Computed values

According to r²SCAN, neutral antisite Sn on the Co sublattice in tetragonal SnCoLa5 in P4/mmm, tetragonal (28-atom simulation cell) has a mean outward shift of the defect site's first shell of neighbours of 0.249 Å and a largest shift of a host atom of 0.459 Å.
According to r²SCAN, a neutral missing P atom (site 4 of 6) in monoclinic AlGa2P3 in Cm, monoclinic (36-atom simulation cell) has a mean outward shift of the defect site's first shell of neighbours of -0.169 Å and a largest shift of a host atom of 0.291 Å.
At the r²SCAN level, a neutral missing Pt atom in monoclinic Ni5Pt2Fe2Mn in C2/m, monoclinic (30-atom simulation cell) shows a mean outward shift of the defect site's first shell of neighbours of -0.058 Å and a largest shift of a host atom of 0.124 Å.
According to r²SCAN, a neutral N vacancy (site 2 of 2) in ScInN2 in Pmc21 (32-atom cell) has a mean outward shift of the defect site's first shell of neighbours of -0.076 Å and a largest shift of a host atom of 0.159 Å.